| formula | symmetry | case | method | remark | result | experiment |
|---|---|---|---|---|---|---|
| chalcopyrite CuAlSe2 | I-42d | (110) surface, 7.9 Å film | HSE03 | - | computed lowest direct band-gap energy E_dir 2.446 eV | bulk CuAlSe2 (chalcopyrite, I-42d): band gap 2.7 eV (direct) |
| ordered AlP₀.₅Sb₀.₅ | P4̄m2, tetragonal | Si replacing Al (Si_Al), 1 in 16 | PET-OMat-S (machine-learned potential) | - | substitutional energy 1.13 eV | - |
| bcc Ta(110) | - | 9.4 Å film | DFT-LDA | doubtful: it includes the strain energy of another functional's geometry | surface energy σ 2.60 J m-2 | Ta (bcc, Im-3m): mean surface energy 2.8 J/m² |
| chalcopyrite ZnGeAs₂ | - | under +3% of biaxial strain in the (001) plane | DFT (PBEsol) | doubtful: the k-points may have missed a band edge, or a crossing of bands | computed ε(lowest unoccupied) − ε(highest occupied) 0.071 eV | - |
| ordered GaTe₀.₅S₀.₅ | - | free-standing 2D crystal | r2SCAN meta-GGA | doubtful | IP 5.73 eV | - |
| AlB₂N₃(112̄0) | P3m1, trigonal | 4.1 Å film | DFT (PBEsol) | - | electron affinity (EA) 4.30 eV | - |
| La2Cu2In | P4/mbm | (101) surface, 5.3 Å film | DFT (PBE) | - | mean NN distance 2.740 angstrom; film thickness measured between the outermost atomic centers 4.148 angstrom; minimum atomic pair distance r_min 2.521 angstrom | - |
| FePdNi(010) | Imm2, orthorhombic | 3.5 Å film | DFT-LDA | doubtful: it includes the strain energy of another functional's geometry | surface energy σ 2.60 J m-2 | - |